Calculated properties

Task: estimate the r2SCAN meta-GGA result for Al₂In₄Sr₃ [Cm].
Answer: electrons per atom (filled shells, In 5s) 1.2, band centre from the Fermi level (filled shells, In 5s) -6.05 eV, electrons per atom (filled shells, In 5p) 2.5, band centre from the Fermi level (filled shells, In 5p) -2.56 eV, electrons per atom (filled shells, Al 3p) 2.5 and band centre from the Fermi level (filled shells, Al 3p) -2.61 eV

Task: estimate the r2SCAN meta-GGA result for Al₃NbZr₄ [P4/mmm].
Answer: computed band gap 0.00 eV

Task: estimate the HSE06 hybrid DFT result for Cu₄MgP₂ [R-3m].
Answer: computed band gap 0.00 eV

Task: estimate the r2SCAN+U+rVV10 result for K2LiMnCl5 [Cmc21].
Answer: field gradient Vzz (Li) 0.098 ×10²¹ V/m², field gradient's asymmetry (Li) 0.89, quadrupole coupling size (Li) 0.094 MHz, highest NQR line (Li) 0.053 MHz, field gradient Vzz (Mn) -1.56 ×10²¹ V/m² and field gradient's asymmetry (Mn) 0.73